First-principles data

r2SCAN+U gives LiMo$_{2}$O$_{4}$ (#74) a magnetic moment per atom of 0.00 Bohr magnetons per atom.

r2SCAN predicts that Bi$_{5}$O$_{2}$S$_{5}$ (#12) has a modulus of rigidity of 17 GPa and an elastic modulus of 46 GPa.